{"formula": "C28H15N5", "sg": "#2", "case": "at 1.5 GPa", "xc": "SOGGA11", "electronic density of states near the Fermi level (within about 0.4 eV) [states/eV per atom]": 0.104}
{"formula": "Lu2AsTe", "sg": "P3m1", "xc": "HSE06", "remark": "doubtful: it includes the strain energy of another functional's geometry", "ΔEf [eV atom⁻¹]": -1.55}
{"formula": "SiSn", "sg": "#8", "case": "-1.5% biaxial strain in the (001) plane, other dimensions held", "xc": "PBEsol", "energy relative to the unstrained structure [meV atom⁻¹]": 5.773, "average in-plane normal stress (+ tensile, − compressive) [GPa]": -2.179}
{"formula": "AlNi2Cu5", "sg": "#12", "xc": "MACE-MPA-0 (machine-learned potential)", "G_VRH [GPa]": 52.03, "VRH-averaged elastic modulus E [GPa]": 139.2, "polycrystalline Poisson's ratio ν (Hill average)": 0.338, "polycrystalline P-wave velocity [km/s]": 5.116, "vt (polycrystal) [km/s]": 2.533, "elastic Debye temperature θD [K]": 371.5}
{"formula": "cubic antiperovskite Sr3SnO", "xc": "PET-MAD-S 1.6 (machine-learned potential)", "G_VRH [GPa]": 36.39, "VRH-averaged elastic modulus E [GPa]": 87.84, "C11 [GPa]": 89.38, "C12 [GPa]": 30.22, "C44 [GPa]": 41.80, "polycrystalline Poisson's ratio ν (Hill average)": 0.207}
{"formula": "α-ruthenium(III) iodide", "sg": "#148", "xc": "HSE06", "calculated band gap Eg [eV]": 0.00}
{"formula": "Tl3PoF", "sg": "#221", "xc": "HSE06", "cell volume per atom [A^3/atom]": 30.5}
{"formula": "MnRh2Cd4", "sg": "P4/mmm", "xc": "SevenNet-l3i5 (machine-learned potential)", "ΔEf [eV atom⁻¹]": 0.03}
{"formula": "HfNbS4", "sg": "#164", "case": "+2.4% uniaxial strain along [1-100]", "xc": "HISS", "electronic density of states near the Fermi level (within about 0.4 eV) [states/eV per atom]": 0.283}
{"formula": "Ba3CaHf2O8", "sg": "#164", "xc": "HLE17", "remark": "doubtful", "hole conductivity effective mass (directional harmonic mean) [m₀]": 2.461}
{"formula": "CsErO2", "sg": "#166", "xc": "OFR2", "highest spin moment of any atom [Bohr magnetons]": 2.866}
{"formula": "neptunium tetrabromide (NpBr4)", "sg": "#141", "xc": "HISS", "net magnetization [μB/atom]": 0.60}
{"formula": "In5P2Sb3", "sg": "Immm", "case": "+3.38% shear strain between [100] and [001]", "xc": "PET-MAD-S 1.6 (machine-learned potential)", "energy relative to the unstrained structure [meV atom⁻¹]": 3.421, "shear stress component [GPa]": 1.299}
{"formula": "SrAgAs", "sg": "Immm", "xc": "HSE06", "ΔEf [eV atom⁻¹]": -0.73}
{"formula": "Hg2Sn2AsSb3", "sg": "#8", "xc": "HSE06", "calculated band gap Eg [eV]": 0.00}
{"formula": "Ti5Ni6Cu", "sg": "#71", "xc": "r²SCAN", "calculated band gap Eg [eV]": 0.00}
{"formula": "Zr3In2S6", "sg": "#12", "xc": "AM05", "remark": "doubtful: it includes the strain energy of another functional's geometry", "ΔEf [eV atom⁻¹]": -1.31}
{"formula": "AlB2N2Sb", "sg": "#156", "xc": "r²SCAN", "electronic density of states near the Fermi level (within about 0.2 eV) [states/eV per atom]": 0.146}
{"formula": "Pd3NiAu2", "sg": "#123", "case": "spins ferromagnetic", "xc": "LDA", "electronic density of states near the Fermi level (within about 0.4 eV) [states/eV per atom]": 1.089, "spin polarization near the Fermi level [%]": -31.60, "highest spin moment of any atom [Bohr magnetons]": 0.807}
{"formula": "Fe2Co3Cu3", "sg": "#115", "xc": "PET-OMat-S (machine-learned potential)", "bulk elastic modulus [GPa]": 161}
{"formula": "Ca2OF2", "sg": "#164", "xc": "PBEsol", "bulk elastic modulus [GPa]": 91}
{"formula": "Ga4Al3As7", "sg": "#146", "xc": "GFN1-xTB (tight binding)", "G_VRH [GPa]": 28.80, "VRH-averaged elastic modulus E [GPa]": 74.63, "polycrystalline Poisson's ratio ν (Hill average)": 0.296, "Vickers hardness (empirical model) [GPa]": 4.348, "polycrystalline P-wave velocity [km/s]": 4.663, "vt (polycrystal) [km/s]": 2.511}
{"formula": "In6AlSb7", "sg": "#160", "case": "-1% uniaxial strain along [0001]", "xc": "r²SCAN", "energy relative to the unstrained structure [meV atom⁻¹]": 0.849, "stress along the uniaxial loading direction (positive for tension) [GPa]": -0.771}
{"formula": "LaLuSb2", "sg": "P4/mmm", "xc": "PBEsol", "cell volume per atom [A^3/atom]": 30.5}